Within r2SCAN, Ag4Li4SeS3 (Cm) (remark: doubtful) is found to have a static dielectric constant of 12.1.